{"compound": "Ba4LaCrTi4O15", "space_group": "Cmmm, orthorhombic", "method": "r2SCAN+U", "electron mass (along c) [m_e]": 0.65, "electron mass (along a) [m_e]": 5.9, "electron mass (along b) [m_e]": 19}
{"compound": "Ag2Zn(CO3)2", "space_group": "R-3, rhombohedral", "method": "r²SCAN", "electron mass (in the ab plane) [m_e]": 0.49, "electron mass (along c) [m_e]": 1.4}
{"compound": "LiBaInF6 (lithium barium indium fluoride)", "space_group": "P-31c, trigonal", "method": "r²SCAN", "electron mass (in the ab plane) [m_e]": 0.62, "electron mass (along c) [m_e]": 0.65}
{"compound": "BaSnV2O8 (barium tin vanadium oxide)", "space_group": "C2/m, monoclinic", "method": "r²SCAN", "electron mass (along b) [m_e]": 1.4, "electron mass (along a) [m_e]": 4.2}
{"compound": "FePtInO6 (iron platinum indium oxide)", "space_group": "P42nm, tetragonal", "method": "r2SCAN+U", "electron mass (in the ab plane) [m_e]": 1.8, "electron mass (along c) [m_e]": 18}
{"compound": "CuC5N2H5I", "space_group": "P-1, triclinic", "method": "r2SCAN+rVV10", "electron mass (at 18° from [101]) [m_e]": 1.3, "electron mass (at 30° from [10−1]) [m_e]": 5.6, "electron mass (at 6° from the normal to the ac plane) [m_e]": 22}
{"compound": "SnN2S2", "space_group": "C2/m, monoclinic", "method": "r2SCAN+rVV10", "electron mass (along a) [m_e]": 0.36, "electron mass (along b) [m_e]": 0.43}
{"compound": "Rb3PmTb2Se6 (rubidium promethium terbium selenide)", "space_group": "C2/m, monoclinic", "method": "r2SCAN+rVV10", "electron mass (along b) [m_e]": 0.46, "electron mass (along a) [m_e]": 0.46, "electron mass (normal to the ab plane) [m_e]": 0.69}
{"compound": "La2AgPtO6 (lanthanum silver platinum oxide)", "space_group": "C2/m, monoclinic", "method": "r²SCAN", "electron mass (at 8° from c) [m_e]": 6.7, "electron mass (along b) [m_e]": 7.8, "electron mass (at 8° from the normal to the bc plane) [m_e]": 16}
{"compound": "thallium tetrachloroaurate (TlAuCl4)", "space_group": "C2/c, monoclinic", "method": "r2SCAN+rVV10", "electron mass (at 3° from a) [m_e]": 1.7, "electron mass (along b) [m_e]": 6.5, "electron mass (at 3° from the normal to the ab plane) [m_e]": 30}
{"compound": "barium nickel tetrafluoride (BaNiF4)", "space_group": "Cmc21, orthorhombic", "method": "r2SCAN+U", "electron mass (along a) [m_e]": 6.5, "electron mass (along c) [m_e]": 15}
{"compound": "BaSr2AgCl8 (barium strontium silver chloride)", "space_group": "P-1, triclinic", "method": "r2SCAN+rVV10", "electron mass (along [1−10]) [m_e]": 12}
{"compound": "Rb2HfBrCl5", "space_group": "I4mm, tetragonal", "method": "r2SCAN+rVV10", "electron mass (in the ab plane) [m_e]": 2.5, "electron mass (along c) [m_e]": 1.2}
{"compound": "Rb3Ac(BO3)2", "space_group": "P-3m1, trigonal", "method": "r²SCAN", "electron mass (in the ab plane) [m_e]": 0.58, "electron mass (along c) [m_e]": 0.39}
{"compound": "Li2Pu2Br7 (lithium plutonium bromide)", "space_group": "P-1, triclinic", "method": "r2SCAN+rVV10", "electron mass (at 16° from the normal to the bc plane) [m_e]": 47}
{"compound": "C12H13IN2O4", "space_group": "P21, monoclinic", "method": "r2SCAN+rVV10", "electron mass (along a) [m_e]": 1.3}
{"compound": "NH4MnF3", "space_group": "Pnma, orthorhombic", "method": "r2SCAN+U", "electron mass (along a) [m_e]": 0.51, "electron mass (along c) [m_e]": 0.52, "electron mass (along b) [m_e]": 0.52}
{"compound": "CuHg(SeO3)2", "space_group": "P21/c", "method": "r²SCAN", "electron mass (along c) [m_e]": 24, "electron mass (along b) [m_e]": 37}
{"compound": "K3TaO4 (potassium tantalum oxide)", "space_group": "Fmm2, orthorhombic", "method": "r²SCAN", "electron mass (along a) [m_e]": 0.57, "electron mass (along c) [m_e]": 0.59, "electron mass (along b) [m_e]": 0.64}
{"compound": "ZnIn2SnO6 (zinc indium tin oxide)", "space_group": "R3, rhombohedral", "method": "r²SCAN", "electron mass (in the ab plane) [m_e]": 0.21, "electron mass (along c) [m_e]": 0.21}
{"compound": "V2O3F3", "space_group": "P1, triclinic", "method": "r2SCAN+U", "electron mass (along a) [m_e]": 1.4}
{"compound": "Cu2Mn(AsO4)2", "space_group": "P-1, triclinic", "method": "r2SCAN+U", "electron mass (at 3° from the normal to the bc plane) [m_e]": 2.9, "electron mass (at 19° from b) [m_e]": 6.5, "electron mass (at 19° from the normal to the ab plane) [m_e]": 13}
{"compound": "K3EuF7", "space_group": "Cm", "method": "r²SCAN", "electron mass (at 11° from the normal to the bc plane) [m_e]": 35, "electron mass (along b) [m_e]": 38, "electron mass (at 11° from c) [m_e]": 43}
{"compound": "niobium(V) oxychloride (NbOCl3)", "space_group": "P-421m, tetragonal", "method": "r2SCAN+rVV10", "electron mass (in the ab plane) [m_e]": 14, "electron mass (along c) [m_e]": 13}